First-principles data

Crystal & Space group & Functional & Result & measured \\
\hline
Cs2GeI2Br4 & I4/mmm & hybrid DFT (HSE06) & calculated min. direct gap 0.92 eV & - \\
KTl2PdCl5 & Imm2 & r²SCAN+rVV10 & calculated min. direct gap 1.13 eV & - \\
Na2SrCdSb2 & Pmc21 & hybrid DFT (HSE06) & calculated min. direct gap 0.77 eV & - \\
Rb3Lu(PO4)2 & P-3m1 & HSEsol & calculated min. direct gap 6.76 eV; density 4.72 g/cc; formation energy ΔEcp relative to the most competing phases -34 meV per atom & - \\
ScPdAs & F-43m & hybrid DFT (HSE06) & calculated min. direct gap 1.12 eV & - \\
Cs3AgTe & P63/mmc & hybrid DFT (HSE06) & calculated min. direct gap 2.06 eV & - \\
Mg2FeOsO6 & R3 & DFT (r2SCAN) & calculated min. direct gap 1.51 eV & - \\
LiPbBr3 & R3c & hybrid DFT (HSE06) & calculated min. direct gap 4.41 eV & - \\
LiV4O8 & P1 & hybrid DFT (HSE06) & calculated min. direct gap 1.80 eV; density 4.61 g/cc & - \\
LiCaP & Pnma & LAK & calculated min. direct gap 1.92 eV & - \\
Li3As & Fm-3m & r²SCANh & calculated min. direct gap 3.58 eV; density 2.80 g/cc; formation energy ΔEcp relative to the most competing phases 30 meV per atom & Li3As (hexagonal, P63/mmc): density 2.42 g/cm³ (calculated from crystal structure) \\
Ag3TaS4 & Pmn21 & hybrid DFT (HSE06) & calculated min. direct gap 2.54 eV & - \\